DFT results

With PBEsol, we obtain for a (001) slab of orthorhombic ZrNiSi2 [#63] (9.6 Å thick layer) a surface formation energy of 1.71 J/m2. Calculations on a (001) slab of tetragonal YAgS2 [#113] (4.1 Å thick layer) with r²SCAN+SOC yield a surface formation energy of 0.43 J/m2.